Computed values

Crystal  Symmetry  Theory  Largest atomic magnetic moment [μ_B]  Saturation magnetisation μ_0M_s [T]  abs(P(EF)) [%]  Magnetic energy difference ΔE = E_other − EFM (lowest-energy other order) [meV per magnetic atom]
Co2 Rh1  Cmcm  r2SCAN  2.08  1.55  69  172